Simulation summary

crystal, case, functional, remark, density of states at the Fermi level in cation plane 13 [per eV per cation], density of states at the Fermi level in cation plane 14 [per eV per cation], density of states at the Fermi level in cation plane 15 [per eV per cation], density of states at the Fermi level in cation plane 16 [per eV per cation], density of states at the Fermi level in cation plane 17 [per eV per cation]
short-circuited metal-ferroelectric-metal capacitor of P4mm BaTiO3(001) with RuO2-terminated SrRuO3(001) as the metal, "17 cation planes thick, ending in BaO, cubic perovskite SrRuO3 strained to fit the film, abrupt single-domain model, with Sr in place of all the outermost cations at its top interface, polarized away from the top interface, planes counted from the interface that the polarization points away from", r²SCAN+rVV10, not checked against measurements, 2e-05, 0.0030, 0.00086, 0.047, 0.024